## LiReO4 (I-4)
mBEEF results
remark: doubtful
formation energy from the elements: -1.97 eV/atom
lab value: LiReO4 (phase not stated): formation enthalpy = -253.4 kcal/mol (298 K)